low quartz (silica), Bi at the Si position, charge state 0, total spin 1/2, approximate point group C1 | DD-PBE0 on HSE06 geometries | integrated spin density summed over all Bi sites 0.23 electrons | integrated spin density summed over all O sites 0.76 electrons | integrated spin density summed over all Si sites 0.01 electrons